Calculated properties

With PBEsol ΔSCF on r²SCAN+rVV10 geometries, we obtain for an O atom (in a molecule with no bond to the surface; bonded to H and C; donating an H bond to O) of intact adsorbed hexafluoroacetylacetone (enol) on amorphous Si3N4 bearing 4.3 NH2 groups and 4.3 NH groups per square nanometer (surface coverage 0.86 nm⁻²) (remark: its lab check passed, but had no case like this; one small patch, and a learned potential made the glass; the surface is metastable, as it has a lower form; at best metastable, as a reacted form is lower; less sure, as electrons probably drifted into a level that the hole pulls down; a charge-transfer final state, so the main line may lie higher) a core-level O 1s binding energy (from the vacuum level of the adsorbate-free surface, calibrated to one measured line) of 538.09 eV.
With r²SCAN+rVV10 on r²SCAN geometries, we obtain for cleavage along the (01-11) plane of alumina (space group R-3c) (corundum-type structure, a corrugated cut whose sides interlock by 0.44 Å, with O outermost on both sides) (remark: not checked against measurements; this cut was chosen for its relaxed work, and a flat one may break fewer bonds) a rigid work of separation (both faces together, unrelaxed) of 7.12 J/m² and a peak traction (in rigid separation, estimated at r2SCAN's peak opening) of 50.6 GPa.
With DD-PBE0 on HSE06 geometries, we obtain for the Nb_Hf–Sr_Hf pair in monoclinic hafnium oxide (charge -2, spin 1/2, about C1 symmetry, nucleus: Hf with 7 O at 2.07 to 2.26 Å, 3.43 Å from the atom with the most spin) a net spin on the atom (in its Voronoi cell) of 0.005 electrons.
Calculations on the elementary step Rh(cyclo[CCH2CH2CHCHCH2CH2CH])(ads) → Rh(ads) + cyclo[CCH2CH2CHCHCH2CH2CH](ads) on Rh(211) at an O precoverage of 15.0 nm⁻² (supercell area of 1.07 nm²) with r²SCAN+rVV10//rev-vdW-DF2 (remark: the same calculation in rev-vdW-DF2 missed its lab check on clean surfaces' barriers; the surface itself rearranges; the layer rearranges into a higher form than its reference, and a lower one may exist; the search may have missed a lower arrangement of the layer; a lower path may have been missed; only an estimate, as no saddle converged; the slab's lower magnetic state isn't used) yield a reverse activation barrier from the separately adsorbed products of 1.07 eV.
With DFT-r2SCAN, we obtain for a Zn atom (bonded to 5 O; to 4 O without the defect; 3.99 Å from the defect) at interstitial H (charge -1; as a hydroxyl; nearest metals Zn at 2.3 Å, Zn at 2.4 Å, Zn at 2.6 Å, Ga at 2.6 Å and Zn at 2.6 Å) in a-Ga-Zn-O (cation ratio Ga:Zn = 1:5) (remark: such values missed their lab check; a learned potential made the glass; metals trap two of the electrons, and in HSE06 such forms are almost never as stable as charge +1; includes a lasting rearrangement of the glass) a quadrupole coupling C_Q of ⁶⁷Zn of -25.5 MHz and a field-gradient asymmetry η of 0.42.
Calculations on La on Nb's site in B-Nb2O5 (space group C2/c) with DFT-r2SCAN (remark: this charge state isn't settled) yield a Bader charge of the La atom (defect charge +4) of 2.27 e.
Calculations on an isolated 0.24 nm thick (110) slab of ScAl (space group Pm-3m) (conduction along [001] at 300 K, thickness of 1 atomic plane) with RPBE on rescaled r²SCAN geometries (remark: not checked against measurements; the relaxation wasn't fully converged) yield a ballistic conductance per width (Fermi level shifted by -0.2 eV) of 4.79 G₀/nm, a ballistic conductance per width (Fermi level shifted by -0.1 eV) of 4.51 G₀/nm, a ballistic conductance per width (Fermi level shifted by +0.1 eV) of 3.73 G₀/nm and a ballistic conductance per width (Fermi level shifted by +0.2 eV) of 3.48 G₀/nm.
With r²SCAN+rVV10, we obtain for a surface O atom (bonded to H and Sn, and to Ti of the adsorbate; 0.1 Å above the adsorbate-free surface's top heavy atom) beside the adsorbed product of the step O-H* + TiCl4 → O-TiCl3* + HCl on hydroxylated rutile SnO2(110) (OH_t 4.7 nm⁻², OH_br 4.7 nm⁻²) (surface coverage 0.78 nm⁻²) (remark: the product may have lower forms) a bond length O-H of 0.97 Å, a bond length O-Sn of 2.05 Å and a bond length O-Ti (to the adsorbate) of 2.21 Å.
Calculations on an O atom (bonded to 1 In, 2 Ga and 1 Zn; to 1 In and 2 Ga without the defect; 3.64 Å from the defect) at an O vacancy (charge +2; the missing O was bonded to 2 Ga and 1 Zn; nearest metals Ga at 2.0 Å, Zn at 2.1 Å, Zn at 2.7 Å, Ga at 3.2 Å and Ga at 3.2 Å) in a-In–Ga–Zn–O with cation ratio In:Ga:Zn = 2:3:1 with HSE06 on r²SCAN geometries (remark: such values missed their lab check; a learned potential made the glass; includes a lasting rearrangement of the glass) yield a quadrupole coupling C_Q of ¹⁷O of 3.63 MHz.
Calculations on a Zn atom (with a share of the trapped electrons; neighbours O at 1.95, 2.00 and 2.15 Å; nearest metal In at 2.72 Å; 1.75 Å from the defect) at an O vacancy (charge 0; the missing O was bonded to 2 In and 2 Zn; nearest metals In at 1.5 Å, Zn at 1.8 Å, Zn at 2.2 Å, Ga at 3.0 Å and In at 3.1 Å) in a-In–Ga–Zn–O with cation ratio In:Ga:Zn = 1:1:4 with HSE06 on r²SCAN geometries (remark: such values missed their lab check; a learned potential made the glass) yield a quadrupole coupling C_Q of ⁶⁷Zn of 17.5 MHz and a field-gradient asymmetry η of 0.06.
Calculations on one H2 molecule in a-As2Se3 (most stable site in a single supercell, center 3.09 Å from the nearest unperturbed host atom, shortest guest–host distance d(H–As) = 3.01 Å) with rev-vdW-DF2 on r²SCAN+rVV10 geometries (remark: not checked against measurements; a learned potential made the glass) yield a solution energy (from the free gas, negative if bound) of -0.07 eV.
Calculations on gaseous Pd(OH)(Me-amd)⁻ (doublet, anion of: (N,N'-dimethylacetamidinato)(hydroxo)palladium) with ωB97X-D3(BJ) yield a Hirshfeld charge on the Pd atom of 0.35 e, a Hirshfeld charge on the hydroxo ligand of -0.60 e, a Hirshfeld charge on the N,N'-dimethylacetamidinato ligand of -0.75 e, a Hirshfeld spin population on the Pd atom of 0.85, a Hirshfeld spin population on the hydroxo ligand of 0.06 and a Hirshfeld spin population on the N,N'-dimethylacetamidinato ligand of 0.09.
With RPBE on r²SCAN geometries, we obtain for Cu impurity in niobium disilicide (space group P6_222) (chemical-potential range limited by precipitation of the pure elements or by vacancies forming spontaneously, without other compounds as competing phases) (remark: the same calculation in r2SCAN missed its lab check; this route is in doubt) an equilibrium activation energy of diffusion by Nb vacancies, from its most stable site (Nb-rich) of 10.67 eV and an equilibrium activation energy of diffusion by Nb vacancies, from its most stable site (Si-rich) of 6.72 eV.
With DFT-r2SCAN, we obtain for interstitial Zr in amorphous W50Si20N30 (relaxed from the largest voids, site-averaged) (remark: a learned potential made the glass) a Bader charge of Zr (at rest) of 1.79 e, a Bader volume of Zr (at rest) of 12.4 Å³, a magnetic moment of Zr (at rest) of 0 μB and a distance from Zr to its nearest atom (at rest) of 2.16 Å.
With rev-vdW-DF2, we obtain for HNMe2 adsorbed on bare Ru(10-10) (coverage 1.09 per nm², intact) (remark: the same calculation in r2SCAN+rVV10 missed its lab check) an adsorption energy (negative if bound) of -1.60 eV.
Calculations on 6-layer WSe2 stacked AbA CaC AbA CaC AbA BcB from the bottom up (site order: bottom to top, uppercase = anion) with optB86b-vdW (remark: not checked against measurements) yield a mean electrostatic potential at layer 2's atoms minus layer 1's (from the bottom) of 57.6 mV, a mean electrostatic potential at layer 3's atoms minus layer 2's (from the bottom) of -47.8 mV, a mean electrostatic potential at layer 4's atoms minus layer 3's (from the bottom) of 47.9 mV, a mean electrostatic potential at layer 5's atoms minus layer 4's (from the bottom) of -49.9 mV and a mean electrostatic potential at layer 6's atoms minus layer 5's (from the bottom) of -58.8 mV.